{"formula": "PNbAs2I2", "sg": "Imm2", "xc": "PBE", "remark": "doubtful: it includes the strain energy of another functional's geometry", "E_form [eV atom⁻¹]": -0.12}
{"formula": "TaCo2Al", "sg": "P4/mmm", "xc": "PBE", "E_form [eV atom⁻¹]": -0.39}
{"formula": "InGa4P2Sb3", "sg": "R3m", "xc": "PW91", "remark": "doubtful: it includes the strain energy of another functional's geometry", "E_form [eV atom⁻¹]": -0.19}
{"formula": "MoNbN2", "sg": "P3m1", "xc": "PBE", "remark": "doubtful: it includes the strain energy of another functional's geometry", "E_form [eV atom⁻¹]": -0.48}